Simulation summary

At the HSE06 level, an O vacancy with added 2 H near the interface of Al2O3 on GaN(0001) (2.7 Å into the amorphous Al2O3 from interface 1, the Ga face, (0001), of GaN against Al2O3) (remark: one site in one model; a nearby site is lower; a lower state of another sort isn't counted; not checked against measurements) shows a binding energy (positive if bound) relative to 2 free H atoms (charge 0 before and after) of 5.50 eV. According to HISS, a Si vacancy with added 2 H near the interface of SiO2 on the polar faces of 4H-SiC (0.7 Å into the 4H-SiC from interface 1, the Si face, (0001), of 4H-SiC against SiO2) (remark: one site in one model; not checked against measurements) has a binding energy (positive if bound) relative to 2 free H atoms (charge -2 before and after) of 8.79 eV and a binding energy (positive if bound) relative to 2 free H atoms (Fermi level at the CBM of 4H-SiC) of 8.36 eV.